First-principles data

compound & case & theory & remark & quadrupole coupling C_Q of ¹⁷O [MHz] & field-gradient asymmetry η \\
\hline
amorphous 2:3:1 indium-gallium-zinc oxide & O atom (bonded to 1 In and 2 Ga; 2.67 Å from the defect) at an O vacancy (charge 0; the missing O was bonded to 2 In and 1 Ga; nearest metals Ga at 1.5 Å, In at 1.7 Å, In at 2.5 Å, Ga at 2.8 Å and Zn at 3.1 Å) & DFT-r2SCAN & such values missed their lab check; a learned potential made the glass & 5.59 & 0.46 \\